Calculated properties

rutile magnesium fluoride, point defect Zn(i) by r2SCAN with HSE06 band edges (remark: a lower state may be missing; such peaks were too low in GaN) -> emission peak if radiative (hole capture at charge 0) 4.15 eV
Al3YN4 (space group Cm, No. 8), point defect In(Al), alloy with ordered site occupancy, 2a crystallographic site with 4 adjacent nitrogen atoms, 1.96 Å away on average by r2SCAN with HSE06 band edges (remark: a lower state may be missing; such peaks were too low in GaN) -> emission peak if radiative (hole capture at charge -2) 2.68 eV
tetragonal BTO (space group P4mm, No. 99), point defect P(O), substitutional site 1b, coordination number 2 with Ti ligands, mean bond length at the site 2.05 Å by r2SCAN with HSE06 band edges (remark: the perfect host is probably unstable at 0 K; such peaks were too low in GaN; this method missed its lab check on levels) -> emission peak if radiative (hole capture at charge -1) 1.47 eV
tetragonal zirconium dioxide, point defect Fe(i) by r2SCAN with HSE06 band edges (remark: a lower state may be missing; such peaks were too low in GaN) -> emission peak if radiative (electron capture at charge +3) 2.15 eV
C-type dysprosia, point defect As(i) by r2SCAN with HSE06 band edges (remark: a lower state may be missing; such peaks were too low in GaN) -> emission peak if radiative (hole capture at charge -1) 1.66 eV
2H-molybdenum diselenide (space group P63/mmc, No. 194), point defect Sb(Mo) by r2SCAN+rVV10 with HSE06 band edges (remark: such peaks were too low in GaN; this method missed its lab check on levels) -> emission peak if radiative (electron capture at charge 0) 0.85 eV
Al7ScN8 (space group Cm, No. 8), point defect W(Al), alloy with ordered site occupancy, 2a crystallographic site with 4 adjacent nitrogen atoms, 1.91 Å away on average by r2SCAN with HSE06 band edges (remark: such peaks were too low in GaN) -> emission peak if radiative (electron capture at charge +2) 2.15 eV
magnesium oxide (MgO), point defect Ni(i) by r2SCAN with HSE06 band edges (remark: a lower state may be missing; such peaks were too low in GaN) -> emission peak if radiative (hole capture at charge 0) 2.49 eV
2H-tungsten disulfide (space group P63/mmc, No. 194), point defect Cd(W) by r2SCAN+rVV10 with HSE06 band edges (remark: such peaks were too low in GaN) -> emission peak if radiative (hole capture at charge -2) 1.05 eV
PZT 50/50 (Pb2ZrTiO6) (space group R3m, No. 160), point defect W(Zr) by r2SCAN with HSE06 band edges (remark: a charge may not be stable; such peaks were too low in GaN) -> emission peak if radiative (hole capture at charge +1) 2.08 eV
rutile tin dioxide (space group P42/mnm, No. 136), point defect Pd(Sn) by r2SCAN with HSE06 band edges (remark: such peaks were too low in GaN) -> emission peak if radiative (electron capture at charge +1) 1.63 eV
copper(I) oxide (Cu2O) (space group Pn-3m, No. 224), point defect Co(Cu) by r2SCAN with HSE06 band edges (remark: such peaks were too low in GaN; this method missed its lab check on levels) -> emission peak if radiative (electron capture at charge +1) 1.18 eV